DFT results

At the LAK level, trigonal Ta2WMoSe8 in P3m1 (remark: doubtful: it includes the strain energy of another functional's geometry) shows a ΔEf of -0.7 eV atom⁻¹.